First-principles data

dissociation of adsorbed CH3F into adsorbed CH3 and an adsorbed F atom on Al-terminated γ-TiAl(110) was studied in rev-vdW-DF2 (remark: the program warned about an electronic state), where its C-F distance in the transition state (breaking bond) equals 1.90 Å, its magnitude of the transition state's imaginary frequency (rigid slab) equals 459 cm-1, its net Bader charge on the adsorbate in the transition state equals -0.48 e and its zero-point correction to the forward barrier equals -0.11 eV.
the reaction CF2C(O)CHC(CF3)O* → CF2C(O)CHC(CF2)O* + F* on Cu(111) was studied in rev-vdW-DF2, where its C-F distance in the transition state (breaking bond) equals 1.96 Å, its magnitude of the transition state's imaginary frequency (rigid slab) equals 336 cm-1, its net Bader charge on the adsorbate in the transition state equals -1.45 e and its zero-point correction to the forward barrier equals -0.07 eV.
Within rev-vdW-DF2, CH3F* → CH3* + F* on the N-terminated ε-TaN(10-11) surface (remark: a structure isn't fully relaxed) is found to have a C-F distance in the transition state (breaking bond) of 1.88 Å, a magnitude of the transition state's imaginary frequency (rigid slab) of 342 cm-1, a net Bader charge on the adsorbate in the transition state of -0.35 e and a zero-point correction to the forward barrier of -0.11 eV.
Within rev-vdW-DF2, the reaction CH3F* → CH3* + F* on Co/Si-terminated CoSi(100) is found to have a C-F distance in the transition state (breaking bond) of 1.63 Å, a magnitude of the transition state's imaginary frequency (rigid slab) of 414 cm-1, a net Bader charge on the adsorbate in the transition state of -0.33 e and a zero-point correction to the forward barrier of -0.12 eV.